Simulation summary

| crystal | symmetry | case | method | remark | result |
|---|---|---|---|---|---|
| SnCdSeTe | R3m | - | DFT (LDA) | - | volume 33 Å³ per atom |
| Pb3BaSe4 | Cmmm | with the lattice vectors of SrPb3Se4 | SCAN | - | computed smallest direct gap 0.933 eV |
| Cd3Mg2Se3Te2 | R3m | under uniaxial strain of -3.6% in the [0001] direction | DFT-HSE06 | - | computed smallest direct gap 1.351 eV; energy relative to the unstrained cell 6.995 meV/atom; uniaxial stress, positive in tension -1.983 GPa |
| Pt2Mo-type MoNi2 | Immm | -4.5% biaxial strain in the (001) plane | r²SCAN-L | - | volume 12 Å³ per atom |
| BiSbSe3 | Pmn21 | - | PET-OMat-S+D3(BJ) (machine-learned potential) | - | formation energy -0.3 eV per atom |
| ZnZr2Ge | P4/mmm | - | DFT-r2SCAN | - | volume 19 Å³ per atom |
| Sn2Pb3Se2Te3 | R3m | - | PET-OMat-S (machine-learned potential) | without LO-TO splitting | highest zone-center phonon frequency 147 cm⁻¹ |
| GaCuMg2Se4 | I-42m | under uniaxial strain of +0.8% in the [110] direction | HISS+SOC | - | computed smallest direct gap 2.602 eV |